* wurtzite GaN, Mn–Ca defect pair (Mn_Ga–Ca_Ga), charge +1, spin 1, about Cs symmetry, nucleus: Ca with 4 N at 2.21 to 2.29 Å, part of the defect, 3.18 Å from the atom with the most spin: HSE (remark: the isotropic part lacks core polarization) A_iso(⁴³Ca) -1.68 MHz, anisotropic ⁴³Ca hyperfine constant b (A∥ = a + 2b) -0.15 MHz
* cubic Y2O3 (Ia-3), Ca on Y's site next to Si on Y's site, charge -1, spin 1/2, on the Y site with 6 O at a mean 2.28 Å and the Y site with 6 O at a mean 2.28 Å, about C1 symmetry, nucleus: Ca with 6 O at 2.27 to 2.71 Å, part of the defect, 6.62 Å from the atom with the most spin: r2SCAN on HSE06 geometries (remark: this charge is never the stable one; the isotropic part lacks core polarization) A_iso(⁴³Ca) -0.50 MHz, anisotropic ⁴³Ca hyperfine constant b (A∥ = a + 2b) -0.02 MHz